amorphous mixed oxide of indium, gallium and zinc in the atomic proportions 1:1:4, O atom (bonded to 1 In, 1 Ga and 1 Zn at 1.81 to 2.11 Å), melt-quench model no. 1, without defects | LAK on r2SCAN geometries (remark: such values missed their lab check; a learned potential made the glass) | ¹⁷O quadrupole coupling constant (C_Q) 3.47 MHz